[transition-state theory on optB88-vdW//r2SCAN+rVV10] bare TiN(100), trihydrido(trimethylamine)aluminium adsorbed on a full inhibitor layer of aniline (bound by aniline → C6H6N* + ½ H2; 4.5 per nm²), 1.78 nm² cell (remark: not checked against measurements; its electronic state is in doubt; with estimated vibrations): log10 of the rate constant of molecular desorption in s⁻¹ (150 °C) = 12.4
[transition-state theory on rev-vdW-DF2//r2SCAN+rVV10] bare Cu(111), reaction [C4H9S]* + Ru(EtCp)(dmpd) → dmpd* + [C4H9S]Ru(EtCp) (Ru(EtCp)(dmpd) = (2,4-dimethylpentadienyl)(ethylcyclopentadienyl)ruthenium) at a full inhibitor layer of butanethiol (bound by BuSH → C4H9S* + ½ H2; 6.1 per nm²), 1.48 nm² cell, gas at 10 Pa (remark: not checked against measurements; a surface atom is drawn up, over an unknown barrier; an inhibitor lifts off the surface, over an unknown barrier; from a constrained structure, not a true saddle; its electronic state is in doubt; with estimated vibrations): log10 of the rate constant of the reaction from the adsorbed state in s⁻¹ (250 °C) = -30.2
[optB88-vdW//r2SCAN+rVV10] amorphous HfO₂ surface bearing 6.7 OH groups per nm², reaction O-H* + acetone → O-(acetone·H)*, 1.19 nm² supercell (remark: not checked against measurements; includes a surface proton's move; one patch of a glass that a learned potential made): reaction energy (from the separated reactants to the adsorbed products) = -0.47 eV
[r2SCAN+rVV10] methylated amorphous SiO2 (a model of SiOCH), with 2.8 Si-CH3 and 1.4 OH per nm², carrying the product of O-H* + Mo(cht)(CO)3 → O-Mo(CO)3(cht·H)*, reaction Mo(CO)3(cht·H)* + H2 → Mo(CO)2(cht·H)(H2)* + CO, 1.45 nm² supercell (remark: one patch of a glass that a learned potential made; the precursor's own reaction is doubtful; the slab may have a lower form): length of the new Mo-H bond in the product = 1.99 Å
[transition-state theory on optB88-vdW//r2SCAN+rVV10] bare tungsten(110), reaction Hf(MeCp)2Me(OMe) → C14H19HfO* + H* (by C-H scission; Hf(MeCp)2Me(OMe) = methoxo(methyl)bis(methylcyclopentadienyl)hafnium) at a full inhibitor layer of butanethiol (bound by BuSH → C4H9S* + ½ H2; 6.1 per nm²), cell footprint 1.48 nm², gas pressure set to 10 Pa (remark: not checked against measurements; from a constrained structure, not a true saddle; with estimated vibrations): Arrhenius activation energy of the reaction from the adsorbed state (250 °C) = 7.73 eV, log10 of the rate constant of the reaction from the adsorbed state in s⁻¹ (250 °C) = -63.7, log10 of the reaction probability per collision (250 °C) = -76.3